First-principles data

orthorhombic La2PtPd2 (001) surface in Immm, #71, 12.1 Å slab
functional: rev-vdW-DF2
average DOS within approximately ±0.2 eV of the Fermi level: 0.727 states/eV per atom

NiCu in C2/m
functional: LDA
average DOS within approximately ±0.2 eV of the Fermi level: 1.042 states/eV per atom
⟨vF⟩: 2.266 10⁵ m/s
spin polarization ratio near the Fermi energy: -24.41 %
largest local spin magnetic moment μ_spin: 0.159 μ_B

hexagonal ZrCr6Ge6 (10-11) surface in P6/mmm, #191, 11.5 Å slab
functional: r²SCAN
average DOS within approximately ±0.2 eV of the Fermi level: 0.739 states/eV per atom

MgRuO4, (001) film, about 8 Å thick ({101} on the underlying tetragonal axes), with S for the outermost O
functional: GGA-PBEsol
average DOS within approximately ±0.2 eV of the Fermi level: 0.544 states/eV per atom
spin polarization ratio near the Fermi energy: 26.68 %
largest local spin magnetic moment μ_spin: 0.809 μ_B

tetragonal Ba2Cd in I4/mmm, #139
functional: PBEsol+SOC
average DOS within approximately ±0.2 eV of the Fermi level: 1.031 states/eV per atom
⟨vF⟩: 4.057 10⁵ m/s

rutile-type IrO2 (100) surface, 11.2 Å slab
functional: GGA-PBEsol
average DOS within approximately ±0.2 eV of the Fermi level: 0.800 states/eV per atom

Zr2TiSnTe8 in P2/m, sheet, 1 layer
functional: r2SCAN+D3(BJ)
average DOS within approximately ±0.2 eV of the Fermi level: 0.247 states/eV per atom

tetragonal Au5Ag2Cu (100) surface in I4/mmm, #139, 10.0 Å slab
functional: GGA-PBEsol
remark: doubtful
average DOS within approximately ±0.2 eV of the Fermi level: 0.280 states/eV per atom

rhombohedral Sn4SbP2 (10-11) surface in R-3m, #166, 10.5 Å slab
functional: WC
average DOS within approximately ±0.2 eV of the Fermi level: 0.411 states/eV per atom

orthorhombic Mn2Pt6Ni (001) surface in Fmmm, #69, 11.6 Å slab
functional: HSE
remark: not the ground state
average DOS within approximately ±0.2 eV of the Fermi level: 0.334 states/eV per atom
spin polarization ratio near the Fermi energy: -5.20 %
largest local spin magnetic moment μ_spin: 4.396 μ_B

tetragonal U2SbN2 (100) surface in I4/mmm, #139, 7.6 Å slab
functional: PBEsol+D3(BJ)-ATM
average DOS within approximately ±0.2 eV of the Fermi level: 1.462 states/eV per atom
spin polarization ratio near the Fermi energy: 60.02 %
largest local spin magnetic moment μ_spin: 0.846 μ_B

orthorhombic Ti2Ta2Zn (010) surface in Fmmm, #69, 8.7 Å slab
functional: HSE
average DOS within approximately ±0.2 eV of the Fermi level: 0.797 states/eV per atom